According to rVV10, a sheet of HfZrSe3Te (space group C2/m) (3 layers) (remark: doubtful: the cells may differ in a second way, such as a distortion that only some of them made, so their differences needn't come from the stated change) has an electron affinity χ of 5.2 eV. According to GGA-PBEsol, the (001) surface of SrYAgSe3 (space group P21/m) (8.9 Å film) has an electron affinity χ of 3.7 eV. According to HSE, the (110) surface of AgHS (space group Ama2) (8.6 Å film) has an electron affinity χ of 3.3 eV. According to vdW-DF2, the (11-20) surface of Cs2PdTeO6 (space group P-3m1) (12.8 Å film) has an electron affinity χ of 4.4 eV.